DFT results

According to GGA-PBE, the (11-20) surface of SnGe2 [P-3m1] (8.6 Å film, hydrogen-capped) has a surface energy relative to the bulk and H2 molecules of 0.364 J/m².

At the DFT-LDA level, a (10-10) slab of 2H-silicon carbide [P63mc] (5.4 Å slab, dangling bonds saturated with H) shows a surface energy relative to the bulk and H2 molecules of -0.275 J/m².